First-principles data

* polar dissociation of an isolated WO2(NH2)2 molecule to WO2(NH2)⁺ and NH2⁻ by electron impact: r²SCAN-D4//ωB97X-D3(BJ) (remark: not checked against measurements) thermochemical threshold at 0 K 12.30 eV
* diamond cubic Si in Fd-3m, H–N complex (H_{i}–N_{i}), charge 0, atom: Si with 1 N at 1.71 Å and 3 Si at 2.32 to 2.34 Å, 1.7 Å from the defect: HSE06 ΔSCF on r²SCAN geometries (remark: such values missed their lab check; one k-point can split like atoms by about 0.3 eV; the frozen core may make Si's shifts 10 to 20% too large) Si 2p core-electron binding energy shift (ΔCEBE) relative to the pristine lattice 0.15 eV
* Be and Ti co-doped wurtzite AlN (12.5% and 12.5% of cation sites, respectively), fully relaxed, single Al36Be6Ti6N48 SQS: HSE06 static dielectric constant perpendicular to c at fixed strain 9.44, c-axis static dielectric constant, strain-clamped 12.81
* ZrHfO4 in Pc, H interstitial (H_{i}), polar orthorhombic phase, Hf and Zr in alternate (001) planes, charge 0, spin 1/2, about C1 symmetry, nucleus: O with 2 Hf at 2.12 to 2.27 Å and 2 Zr at 2.14 to 2.22 Å, 2.22 Å from the atom with the most spin: PBEsol on HSE06 geometries (remark: this charge is never the stable one) ¹⁷O Fermi contact term -8.12 MHz, ¹⁷O dipolar hyperfine coupling T (A∥ = a_iso + 2T) -5.80 MHz, N↑ − N↓ in the atom's Voronoi cell 0.053 electrons